DFT results

## CsS4TlY2 in P-6m2
rVV10+SOC results
elastic constant C33: 87.48 GPa
elastic constant C44: 24.39 GPa
Poisson's ratio (Hill average): 0.270
longitudinal speed of sound in a polycrystal: 4.133 km/s
transverse speed of sound in a polycrystal: 2.319 km/s
elastic Debye temperature: 253.9 K

## TaNb3CN3 in P4mm
DFT-PBEsol results
elastic constant C33: 571.6 GPa
elastic constant C44: 108.5 GPa
Poisson's ratio (Hill average): 0.287
longitudinal speed of sound in a polycrystal: 7.399 km/s
transverse speed of sound in a polycrystal: 4.045 km/s
elastic Debye temperature: 610.7 K